Relaxed structures from a DFT study of O at the coincidence interface of Cu(111) with two sheets of 2H-MoS2

They can include metastable forms and reference structures, such as a clean host or a free molecule. Learned potentials proposed many of the starting structures, and made any amorphous part.

A periodic cell (Cu113Mo24OS48), relaxed in r2SCAN+rVV10 with the first 31 atoms held:
186
Lattice="-10.0695 4.3602 0 1.2587 -10.9005 0 0 0 24.2559" pbc="T T T"
Cu -2.632 -4.004 0.628
Cu -3.869 -6.248 0.667
Cu -1.297 -6.196 0.668
Cu -5.198 -4.065 0.668
Cu -0.071 -3.953 0.667
Cu -3.957 -1.812 0.667
Cu -1.402 -1.752 0.668
Cu 1.121 -10.512 0.813
Cu -2.593 -8.385 0.753
Cu -0.075 -8.361 0.813
Cu -6.429 -6.229 0.761
Cu -7.684 -4.04 0.813
Cu -8.876 -1.82 0.761
Cu -6.446 -1.847 0.753
Cu -7.65 0.378 0.776
Cu -5.177 0.36 0.776
Cu -2.661 0.397 0.761
Cu -6.398 2.511 0.776
Cu -8.927 2.58 0.753
S -2.632 -4.004 22.599
S -2.005 -9.454 22.706
S -7.037 -7.277 22.706
S -3.888 -6.867 22.655
S -0.783 -6.52 22.654
S -8.926 -4.731 22.714
S -5.735 -4.347 22.654
S -7.665 -1.823 22.706
S -4.483 -1.485 22.655
S -1.378 -1.145 22.654
S -9.595 0.699 22.655
S -6.408 1.083 22.722
Cu -2.607 -6.902 2.737
Cu -3.884 -4.745 2.696
Cu -1.372 -4.726 2.695
Cu -5.152 -2.586 2.731
Cu -2.644 -2.556 2.695
Cu -0.142 -2.541 2.736
Cu -1.366 -9.088 2.813
Cu -7.683 -6.909 2.808
Cu -5.136 -6.913 2.764
Cu -0.102 -6.9 2.785
Cu -6.401 -4.754 2.79
Cu -7.666 -2.57 2.809
Cu -8.938 -0.364 2.764
Cu -6.414 -0.389 2.783
Cu -3.896 -0.387 2.761
Cu -1.393 -0.369 2.787
Cu -7.681 1.818 2.784
Cu -5.136 1.811 2.785
Cu -8.926 -4.734 2.853
Cu -3.879 -7.632 4.808
Cu -1.37 -7.631 4.828
Cu -5.133 -5.468 4.82
Cu -2.631 -5.457 4.797
Cu -0.131 -5.456 4.814
Cu -6.398 -3.3 4.83
Cu -3.884 -3.303 4.79
Cu -1.385 -3.296 4.797
Cu -7.68 -1.108 4.816
Cu -5.141 -1.129 4.799
Cu -2.634 -1.123 4.811
Cu -0.127 -1.118 4.828
Cu -8.945 1.075 4.804
Cu -6.414 1.074 4.805
Cu -3.891 1.067 4.826
Cu -7.665 3.262 4.816
Cu -0.119 -9.834 4.856
Cu -7.662 -5.474 4.853
Cu -8.931 -3.281 4.855
Cu -6.431 -1.877 6.826
Cu -5.147 0.362 6.822
Cu -6.412 2.537 6.842
Cu 1.137 -10.572 6.887
Cu -2.627 -8.366 6.864
Cu -0.122 -8.375 6.889
Cu -6.4 -6.198 6.883
Cu -3.879 -6.189 6.894
Cu -1.386 -6.186 6.896
Cu -7.663 -4.027 6.887
Cu -5.129 -4.029 6.901
Cu -2.626 -4.028 6.916
Cu -0.127 -4.02 6.895
Cu -3.85 -1.884 6.852
Cu -1.376 -1.856 6.896
Cu -8.946 -1.828 6.881
Cu -7.689 0.344 6.85
Cu -2.64 0.324 6.886
Cu -8.935 2.513 6.862
O -5.784 -0.778 8.326
Cu -1.384 -9.108 8.916
Cu -7.67 -6.938 8.909
Cu -5.126 -6.946 8.927
Cu -0.114 -6.903 8.939
Cu -8.927 -4.758 8.909
Cu -6.389 -4.764 8.95
Cu -7.678 -2.571 8.903
Cu -8.916 -0.362 8.92
Cu -3.91 -0.396 8.949
Cu -1.405 -0.407 8.942
Cu -7.67 1.787 8.852
Cu -5.14 1.819 8.863
Cu -2.615 -6.918 8.974
Cu -3.89 -4.756 9.014
Cu -1.375 -4.733 9.011
Cu -5.165 -2.592 8.999
Cu -2.651 -2.577 9
Cu -0.12 -2.564 8.964
Cu -6.4 0.989 10.748
Cu -0.117 -9.828 10.921
Cu -7.675 -5.516 10.927
Cu -8.905 -3.305 10.911
Cu -7.642 -1.107 10.858
Cu -3.921 1.047 10.919
Cu -7.642 3.192 10.895
Cu -3.862 -7.75 10.979
Cu -1.314 -7.684 10.99
Cu -5.158 -5.572 11.031
Cu -0.037 -5.447 11.019
Cu -6.469 -3.335 10.997
Cu -2.688 -1.078 11.021
Cu -0.115 -1.078 10.979
Cu -8.863 1.099 10.954
Cu -2.593 -5.518 11.068
Cu -3.942 -3.322 11.066
Cu -1.363 -3.251 11.061
Cu -5.211 -1.132 11.054
S -8.706 -6.556 13.246
S -3.675 -8.676 13.263
S -0.551 -8.33 13.254
S -5.536 -6.135 13.298
S -2.43 -5.777 13.343
S -7.424 -3.615 13.255
S -4.268 -3.273 13.34
S -1.178 -2.93 13.334
S -9.384 -1.084 13.293
S -6.168 -0.732 13.271
S -3.024 -0.393 13.284
S -8.102 1.815 13.258
Mo -1.994 -9.442 14.845
Mo -7.028 -7.255 14.849
Mo -8.919 -4.715 14.835
Mo -7.663 -1.806 14.848
Mo -6.401 1.097 14.833
Mo -3.884 -6.887 14.89
Mo -0.747 -6.536 14.888
Mo -5.771 -4.344 14.887
Mo -2.624 -3.99 14.936
Mo -4.508 -1.447 14.882
Mo -1.357 -1.087 14.879
Mo -9.553 0.731 14.88
S -3.675 -8.732 16.407
S -0.522 -8.372 16.409
S -8.695 -6.516 16.406
S -5.577 -6.17 16.433
S -7.473 -3.619 16.409
S -9.33 -1.09 16.429
S -6.204 -0.708 16.409
S -3.037 -0.344 16.424
S -8.064 1.831 16.405
S -2.415 -5.825 16.471
S -4.321 -3.249 16.466
S -1.136 -2.886 16.462
S -3.911 -6.93 19.521
S -0.73 -6.566 19.523
S -5.801 -4.371 19.524
S -2.632 -4.004 19.475
S -4.525 -1.434 19.52
S -1.365 -1.077 19.523
S -9.529 0.71 19.521
S -2.006 -9.441 19.551
S -7.047 -7.285 19.551
S -8.925 -4.731 19.564
S -7.652 -1.828 19.551
S -6.408 1.082 19.558
Mo -2.429 -5.818 21.042
Mo -4.303 -3.273 21.043
Mo -1.163 -2.923 21.043
Mo -3.686 -8.723 21.109
Mo -0.538 -8.362 21.114
Mo -8.715 -6.553 21.114
Mo -5.572 -6.183 21.087
Mo -7.453 -3.639 21.115
Mo -9.345 -1.103 21.087
Mo -6.191 -0.732 21.109
Mo -3.048 -0.369 21.087
Mo -8.088 1.802 21.109

A periodic cell (Cu113Mo24OS48), relaxed in r2SCAN+rVV10 with the first 31 atoms held:
186
Lattice="-10.0695 4.3602 0 1.2587 -10.9005 0 0 0 24.2559" pbc="T T T"
Cu -2.632 -4.004 0.628
Cu -3.869 -6.248 0.667
Cu -1.297 -6.196 0.668
Cu -5.198 -4.065 0.668
Cu -0.071 -3.953 0.667
Cu -3.957 -1.812 0.667
Cu -1.402 -1.752 0.668
Cu 1.121 -10.512 0.813
Cu -2.593 -8.385 0.753
Cu -0.075 -8.361 0.813
Cu -6.429 -6.229 0.761
Cu -7.684 -4.04 0.813
Cu -8.876 -1.82 0.761
Cu -6.446 -1.847 0.753
Cu -7.65 0.378 0.776
Cu -5.177 0.36 0.776
Cu -2.661 0.397 0.761
Cu -6.398 2.511 0.776
Cu -8.927 2.58 0.753
S -2.632 -4.004 22.599
S -2.005 -9.454 22.706
S -7.037 -7.277 22.706
S -3.888 -6.867 22.655
S -0.783 -6.52 22.654
S -8.926 -4.731 22.714
S -5.735 -4.347 22.654
S -7.665 -1.823 22.706
S -4.483 -1.485 22.655
S -1.378 -1.145 22.654
S -9.595 0.699 22.655
S -6.408 1.083 22.722
Cu -2.611 -6.891 2.733
Cu -3.888 -4.736 2.696
Cu -1.374 -4.716 2.699
Cu -5.154 -2.576 2.738
Cu -2.649 -2.55 2.699
Cu -0.144 -2.532 2.738
Cu -1.365 -9.077 2.806
Cu -7.686 -6.899 2.813
Cu -5.141 -6.904 2.766
Cu -0.105 -6.889 2.786
Cu -6.405 -4.745 2.787
Cu -7.669 -2.558 2.813
Cu -8.939 -0.356 2.765
Cu -6.415 -0.382 2.783
Cu -3.898 -0.38 2.762
Cu -1.398 -0.363 2.789
Cu -7.683 1.826 2.786
Cu -5.138 1.818 2.783
Cu -8.929 -4.724 2.855
Cu -3.887 -7.62 4.803
Cu -1.376 -7.614 4.819
Cu -5.143 -5.451 4.819
Cu -2.641 -5.443 4.8
Cu -0.133 -5.433 4.817
Cu -6.403 -3.282 4.83
Cu -3.891 -3.287 4.8
Cu -1.394 -3.276 4.799
Cu -7.678 -1.085 4.825
Cu -5.15 -1.111 4.802
Cu -2.646 -1.113 4.819
Cu -0.138 -1.102 4.835
Cu -8.951 1.093 4.812
Cu -6.415 1.088 4.803
Cu -3.891 1.08 4.812
Cu -7.676 3.273 4.825
Cu -0.129 -9.816 4.853
Cu -7.667 -5.453 4.859
Cu -8.934 -3.258 4.856
Cu -2.628 -8.345 6.839
Cu -5.151 0.345 6.827
Cu -6.412 2.542 6.841
Cu 1.12 -10.545 6.884
Cu -0.122 -8.342 6.882
Cu -6.415 -6.184 6.891
Cu -3.902 -6.177 6.897
Cu -1.389 -6.157 6.885
Cu -7.667 -3.997 6.888
Cu -5.149 -4.009 6.899
Cu -2.651 -4.006 6.915
Cu -0.145 -3.986 6.896
Cu -8.937 -1.79 6.882
Cu -6.408 -1.827 6.859
Cu -3.903 -1.844 6.886
Cu -1.403 -1.838 6.904
Cu -2.646 0.347 6.88
Cu -7.682 0.376 6.858
Cu -8.954 2.54 6.878
Cu -5.113 1.794 8.814
Cu -1.379 -9.075 8.893
Cu -7.709 -6.895 8.926
Cu -5.165 -6.922 8.917
Cu -2.625 -6.903 8.935
Cu -0.115 -6.858 8.924
Cu -8.941 -4.718 8.909
Cu -7.671 -2.527 8.898
Cu -6.416 -0.362 8.858
Cu -3.919 -0.397 8.917
Cu -8.936 -0.299 8.937
Cu -7.695 1.851 8.882
Cu -3.908 -4.759 9.014
Cu -6.415 -4.745 8.95
Cu -1.383 -4.703 8.996
Cu -5.172 -2.569 8.958
Cu -2.672 -2.565 9.008
Cu -0.138 -2.515 8.99
Cu -1.415 -0.379 8.95
O -6.956 2.956 10.617
Cu -6.394 1.071 10.835
Cu -0.151 -9.779 10.92
Cu -7.725 -5.447 10.93
Cu -8.928 -3.245 10.902
Cu -7.671 -1.055 10.896
Cu -3.914 1.069 10.88
Cu -3.778 -7.685 10.966
Cu -1.331 -7.64 10.956
Cu -5.217 -5.572 11.033
Cu -2.594 -5.481 11.048
Cu -0.046 -5.395 11.016
Cu -6.473 -3.32 10.978
Cu -5.246 -1.093 10.964
Cu -2.724 -1.067 11.027
Cu -0.166 -1.012 10.997
Cu -8.874 1.225 11.014
Cu -3.961 -3.316 11.058
Cu -1.361 -3.221 11.061
S -0.538 -8.412 13.232
S -7.415 -3.681 13.238
S -8.124 1.717 13.242
S -9.954 4.26 13.218
S -3.652 -8.769 13.258
S -5.532 -6.194 13.266
S -2.418 -5.837 13.324
S -4.259 -3.334 13.333
S -1.176 -3.001 13.335
S -9.371 -1.153 13.276
S -6.154 -0.814 13.255
S -3.018 -0.472 13.285
Mo -8.908 -4.79 14.814
Mo -7.655 -1.881 14.839
Mo -6.398 1.021 14.814
Mo -3.24 1.382 14.835
Mo -8.273 3.566 14.812
Mo -3.875 -6.96 14.861
Mo -0.737 -6.61 14.869
Mo -5.763 -4.418 14.866
Mo -2.618 -4.062 14.93
Mo -4.498 -1.521 14.881
Mo -1.348 -1.16 14.871
Mo -9.548 0.654 14.871
S -0.507 -8.444 16.392
S -8.672 -6.591 16.381
S -5.567 -6.248 16.403
S -7.464 -3.697 16.392
S -9.324 -1.169 16.417
S -6.2 -0.776 16.399
S -3.026 -0.415 16.421
S -8.056 1.762 16.385
S -4.928 2.1 16.388
S -2.409 -5.906 16.452
S -4.318 -3.327 16.458
S -1.13 -2.957 16.457
S -3.911 -6.931 19.52
S -0.73 -6.568 19.523
S -5.801 -4.374 19.523
S -2.631 -4.007 19.474
S -4.525 -1.436 19.52
S -1.364 -1.079 19.522
S -9.528 0.708 19.52
S -2.006 -9.443 19.55
S -7.047 -7.287 19.551
S -8.925 -4.733 19.564
S -7.652 -1.831 19.551
S -6.408 1.081 19.557
Mo -2.429 -5.819 21.043
Mo -4.303 -3.275 21.042
Mo -1.162 -2.924 21.042
Mo -3.686 -8.724 21.108
Mo -0.538 -8.364 21.114
Mo -8.715 -6.554 21.114
Mo -5.572 -6.183 21.087
Mo -7.452 -3.64 21.114
Mo -9.345 -1.103 21.086
Mo -6.191 -0.733 21.108
Mo -3.047 -0.37 21.086
Mo -8.087 1.8 21.108

A periodic cell (Cu113Mo24OS48), relaxed in r2SCAN+rVV10 with the first 31 atoms held:
186
Lattice="-10.0695 4.3602 0 1.2587 -10.9005 0 0 0 24.2559" pbc="T T T"
Cu -2.632 -4.004 0.628
Cu -3.869 -6.248 0.667
Cu -1.297 -6.196 0.668
Cu -5.198 -4.065 0.668
Cu -0.071 -3.953 0.667
Cu -3.957 -1.812 0.667
Cu -1.402 -1.752 0.668
Cu 1.121 -10.512 0.813
Cu -2.593 -8.385 0.753
Cu -0.075 -8.361 0.813
Cu -6.429 -6.229 0.761
Cu -7.684 -4.04 0.813
Cu -8.876 -1.82 0.761
Cu -6.446 -1.847 0.753
Cu -7.65 0.378 0.776
Cu -5.177 0.36 0.776
Cu -2.661 0.397 0.761
Cu -6.398 2.511 0.776
Cu -8.927 2.58 0.753
S -2.632 -4.004 22.599
S -2.005 -9.454 22.706
S -7.037 -7.277 22.706
S -3.888 -6.867 22.655
S -0.783 -6.52 22.654
S -8.926 -4.731 22.714
S -5.735 -4.347 22.654
S -7.665 -1.823 22.706
S -4.483 -1.485 22.655
S -1.378 -1.145 22.654
S -9.595 0.699 22.655
S -6.408 1.083 22.722
Cu -2.602 -6.896 2.736
Cu -3.877 -4.743 2.696
Cu -1.364 -4.716 2.701
Cu -5.144 -2.584 2.732
Cu -2.639 -2.553 2.695
Cu -0.136 -2.534 2.739
Cu -1.356 -9.08 2.812
Cu -7.676 -6.904 2.812
Cu -5.129 -6.909 2.766
Cu -0.097 -6.892 2.789
Cu -6.396 -4.752 2.788
Cu -7.66 -2.564 2.811
Cu -8.932 -0.358 2.768
Cu -6.409 -0.387 2.781
Cu -3.893 -0.384 2.763
Cu -1.391 -0.364 2.787
Cu -7.676 1.821 2.785
Cu -5.13 1.815 2.783
Cu -8.919 -4.729 2.856
Cu -3.864 -7.63 4.812
Cu -1.36 -7.621 4.831
Cu -5.12 -5.461 4.818
Cu -2.614 -5.448 4.798
Cu -0.117 -5.443 4.826
Cu -6.386 -3.292 4.825
Cu -3.873 -3.295 4.789
Cu -1.378 -3.274 4.808
Cu -7.665 -1.098 4.821
Cu -5.138 -1.123 4.798
Cu -2.629 -1.116 4.812
Cu -0.122 -1.102 4.832
Cu -8.936 1.088 4.812
Cu -6.4 1.079 4.799
Cu -3.878 1.076 4.816
Cu -7.656 3.265 4.82
Cu -0.11 -9.822 4.859
Cu -7.649 -5.463 4.861
Cu -8.917 -3.267 4.86
Cu -5.142 0.339 6.823
Cu -7.666 0.356 6.841
Cu -6.389 2.535 6.837
Cu 1.147 -10.549 6.901
Cu -2.601 -8.363 6.872
Cu -0.099 -8.354 6.897
Cu -6.38 -6.196 6.881
Cu -3.851 -6.187 6.889
Cu -1.358 -6.17 6.907
Cu -7.641 -4.01 6.886
Cu -5.118 -4.025 6.892
Cu -2.616 -4.011 6.911
Cu -0.122 -3.99 6.899
Cu -3.878 -1.859 6.864
Cu -8.92 -1.809 6.89
Cu -6.392 -1.845 6.858
Cu -1.375 -1.825 6.917
Cu -2.631 0.337 6.877
Cu -8.929 2.535 6.864
Cu -5.131 1.792 8.847
Cu -1.337 -9.095 8.905
Cu -7.659 -6.911 8.918
Cu -5.1 -6.933 8.911
Cu -6.37 -4.756 8.938
Cu -8.887 -4.718 8.932
Cu -5.14 -2.589 8.943
Cu -7.651 -2.544 8.913
Cu -6.413 -0.383 8.855
Cu -3.937 -0.426 8.866
Cu -8.926 -0.327 8.931
Cu -7.664 1.817 8.857
Cu -2.579 -6.941 8.981
Cu -0.084 -6.897 8.965
Cu -3.853 -4.766 8.998
Cu -1.355 -4.726 9.007
Cu -2.636 -2.563 8.99
Cu -0.124 -2.519 8.984
Cu -1.372 -0.357 8.966
O -2.034 0.756 10.611
Cu -6.395 1.083 10.831
Cu -7.634 -5.468 10.924
Cu -8.852 -3.271 10.942
Cu -7.65 -1.058 10.909
Cu -5.224 -1.117 10.942
Cu -3.961 1.039 10.879
Cu -7.635 3.255 10.887
Cu -3.839 -7.721 10.963
Cu -1.246 -7.736 11.019
Cu -5.119 -5.538 11.012
Cu -0.037 -5.444 11.029
Cu -6.427 -3.316 10.963
Cu -3.92 -3.31 11.049
Cu -2.709 -1.123 11.014
Cu -0.105 -1.013 11.014
Cu -8.88 1.154 10.981
Cu -2.564 -5.539 11.06
Cu -1.358 -3.242 11.057
S -0.624 -8.336 13.238
S -7.493 -3.642 13.223
S -6.236 -0.769 13.244
S -8.173 1.764 13.248
S -10.035 4.298 13.215
S -3.742 -8.714 13.251
S -5.598 -6.168 13.269
S -2.491 -5.805 13.335
S 0.623 -5.472 13.29
S -4.33 -3.305 13.327
S -1.237 -2.971 13.335
S -3.098 -0.444 13.3
Mo -8.989 -4.749 14.798
Mo -7.728 -1.843 14.836
Mo -6.465 1.064 14.821
Mo -3.319 1.425 14.826
Mo -8.357 3.611 14.817
Mo -3.95 -6.924 14.873
Mo -0.811 -6.571 14.875
Mo -5.837 -4.377 14.867
Mo -2.689 -4.024 14.931
Mo -4.576 -1.487 14.874
Mo -1.42 -1.128 14.87
Mo -9.618 0.694 14.882
S -0.582 -8.412 16.387
S -8.756 -6.545 16.379
S -5.647 -6.205 16.408
S -7.544 -3.663 16.384
S -9.391 -1.13 16.424
S -6.271 -0.742 16.397
S -3.103 -0.378 16.414
S -8.126 1.806 16.392
S -4.995 2.135 16.394
S -2.483 -5.864 16.46
S -4.392 -3.289 16.456
S -1.202 -2.919 16.462
S -3.914 -6.931 19.52
S -0.731 -6.567 19.521
S -5.803 -4.372 19.522
S -2.634 -4.006 19.474
S -4.526 -1.435 19.52
S -1.366 -1.077 19.522
S -9.53 0.708 19.52
S -2.008 -9.442 19.55
S -7.049 -7.286 19.55
S -8.927 -4.733 19.564
S -7.654 -1.83 19.55
S -6.41 1.081 19.556
Mo -2.43 -5.819 21.042
Mo -4.304 -3.274 21.042
Mo -1.164 -2.923 21.042
Mo -3.688 -8.725 21.107
Mo -0.54 -8.362 21.114
Mo -8.716 -6.554 21.114
Mo -5.574 -6.183 21.086
Mo -7.453 -3.64 21.114
Mo -9.346 -1.104 21.086
Mo -6.192 -0.732 21.108
Mo -3.048 -0.37 21.086
Mo -8.088 1.801 21.108

A slab (Cu114Mo24OS48), relaxed in r2SCAN+rVV10 with the first 31 atoms held:
187
Lattice="-10.0695 4.3602 0 1.2587 -10.9005 0 0 0 34.94" pbc="T T F"
S -2.632 -4.004 15.807
S -2.005 -9.453 15.914
S -7.037 -7.276 15.914
S -3.888 -6.866 15.863
S -0.783 -6.52 15.862
S -8.925 -4.73 15.922
S -5.735 -4.347 15.862
S -7.665 -1.822 15.914
S -4.483 -1.485 15.863
S -1.377 -1.145 15.862
S -9.595 0.7 15.863
S -6.408 1.083 15.93
Cu -3.868 -6.247 18.131
Cu -1.297 -6.195 18.132
Cu -5.197 -4.064 18.132
Cu -2.632 -4.004 18.092
Cu -0.071 -3.953 18.131
Cu -3.956 -1.811 18.131
Cu -1.401 -1.752 18.132
Cu -2.593 -8.385 18.217
Cu -6.429 -6.229 18.224
Cu -8.876 -1.819 18.224
Cu -6.445 -1.847 18.217
Cu -7.65 0.378 18.24
Cu -5.176 0.36 18.24
Cu -2.66 0.397 18.224
Cu -6.398 2.511 18.24
Cu -8.927 2.581 18.217
Cu 1.121 -10.511 18.276
Cu -0.075 -8.361 18.276
Cu -7.684 -4.04 18.276
S -3.686 -8.733 6.514
S -0.539 -8.369 6.514
S -8.72 -6.553 6.514
S -5.573 -6.189 6.514
S -2.427 -5.826 6.515
S -7.461 -3.646 6.514
S -4.315 -3.283 6.515
S -1.168 -2.919 6.515
S -9.35 -1.102 6.514
S -6.203 -0.739 6.514
S -3.056 -0.376 6.514
S -8.091 1.804 6.514
Mo -2.007 -9.459 8.071
Mo -7.042 -7.279 8.071
Mo -3.895 -6.916 8.072
Mo -0.748 -6.553 8.072
Mo -8.93 -4.736 8.071
Mo -5.784 -4.373 8.072
Mo -2.637 -4.009 8.073
Mo -7.671 -1.829 8.071
Mo -4.525 -1.465 8.072
Mo -1.378 -1.102 8.072
Mo -9.559 0.714 8.072
Mo -6.413 1.078 8.071
S -3.686 -8.733 9.629
S -0.538 -8.37 9.629
S -8.72 -6.552 9.629
S -5.574 -6.19 9.63
S -2.427 -5.827 9.63
S -7.462 -3.646 9.629
S -4.316 -3.282 9.63
S -1.167 -2.919 9.63
S -9.349 -1.103 9.629
S -6.203 -0.739 9.629
S -3.056 -0.375 9.629
S -8.09 1.805 9.629
S -3.911 -6.929 12.729
S -0.731 -6.565 12.731
S -5.8 -4.371 12.731
S -2.632 -4.005 12.682
S -4.524 -1.435 12.729
S -1.365 -1.077 12.731
S -9.53 0.71 12.729
S -2.006 -9.441 12.759
S -7.047 -7.285 12.76
S -8.926 -4.731 12.772
S -7.653 -1.828 12.759
S -6.408 1.082 12.766
Mo -3.686 -8.724 14.316
Mo -0.539 -8.362 14.322
Mo -8.715 -6.553 14.322
Mo -5.572 -6.181 14.295
Mo -2.429 -5.817 14.251
Mo -7.453 -3.638 14.322
Mo -4.303 -3.273 14.251
Mo -1.164 -2.923 14.251
Mo -9.345 -1.102 14.295
Mo -6.191 -0.731 14.316
Mo -3.047 -0.368 14.294
Mo -8.087 1.802 14.316
Cu -5.133 -6.908 20.23
Cu -2.61 -6.902 20.198
Cu -0.107 -6.9 20.247
Cu -6.403 -4.747 20.25
Cu -3.884 -4.74 20.152
Cu -1.37 -4.721 20.151
Cu -5.154 -2.577 20.197
Cu -2.643 -2.552 20.155
Cu -0.134 -2.535 20.196
Cu -8.937 -0.36 20.23
Cu -3.898 -0.386 20.229
Cu -1.39 -0.371 20.249
Cu -1.366 -9.09 20.274
Cu -7.673 -6.903 20.275
Cu -8.927 -4.733 20.317
Cu -7.672 -2.562 20.276
Cu -6.415 -0.384 20.253
Cu -7.675 1.82 20.253
Cu -5.136 1.81 20.253
Cu -2.631 -5.453 22.238
Cu -3.888 -3.286 22.24
Cu -1.379 -3.283 22.236
Cu -0.124 -9.835 22.317
Cu -3.881 -7.64 22.277
Cu -1.38 -7.641 22.289
Cu -7.658 -5.459 22.319
Cu -5.134 -5.453 22.272
Cu -0.13 -5.453 22.269
Cu -8.94 -3.276 22.318
Cu -6.405 -3.279 22.288
Cu -7.679 -1.096 22.293
Cu -5.154 -1.114 22.28
Cu -2.639 -1.118 22.272
Cu -0.115 -1.109 22.288
Cu -8.933 1.084 22.275
Cu -6.409 1.076 22.29
Cu -3.894 1.063 22.296
Cu -7.654 3.263 22.29
Cu 1.143 -10.559 24.346
Cu -2.637 -8.385 24.345
Cu -6.397 -6.194 24.338
Cu -3.886 -6.194 24.32
Cu -1.384 -6.194 24.324
Cu -7.667 -4.006 24.347
Cu -5.146 -4.003 24.334
Cu -2.634 -4.012 24.31
Cu -0.119 -4.011 24.322
Cu -8.936 -1.825 24.339
Cu -6.412 -1.83 24.346
Cu -3.897 -1.839 24.332
Cu -1.376 -1.84 24.323
Cu -5.156 0.339 24.35
Cu -7.67 0.35 24.344
Cu -8.916 2.524 24.342
Cu -6.403 2.522 24.343
Cu -0.13 -8.382 24.357
Cu -2.642 0.334 24.351
Cu -1.389 -9.117 26.42
Cu -7.672 -6.921 26.375
Cu -5.149 -6.929 26.377
Cu -2.63 -6.931 26.375
Cu -0.116 -6.918 26.374
Cu -3.892 -4.752 26.361
Cu -8.924 -4.739 26.379
Cu -6.407 -4.749 26.371
Cu -1.379 -4.742 26.364
Cu -7.67 -2.56 26.383
Cu -2.643 -2.567 26.368
Cu -0.124 -2.559 26.367
Cu -5.156 -2.549 26.41
Cu -8.931 -0.373 26.38
Cu -6.41 -0.379 26.413
Cu -3.903 -0.386 26.409
Cu -1.379 -0.383 26.38
Cu -7.655 1.792 26.416
Cu -5.151 1.786 26.41
Cu -0.092 -9.826 28.413
Cu -3.892 -7.606 28.402
Cu -1.359 -7.632 28.41
Cu -7.67 -5.469 28.417
Cu -5.155 -5.472 28.413
Cu -2.63 -5.467 28.408
Cu -0.128 -5.464 28.413
Cu -8.929 -3.292 28.421
Cu -6.421 -3.316 28.41
Cu -3.888 -3.319 28.402
Cu -1.379 -3.297 28.409
Cu -7.714 -1.129 28.404
Cu -2.6 -1.137 28.4
Cu -0.118 -1.107 28.417
Cu -8.958 1.08 28.409
Cu -7.687 3.271 28.412
Cu -5.154 -1.196 28.517
Cu -6.485 1.113 28.517
Cu -3.823 1.11 28.518
O -5.157 0.34 29.578
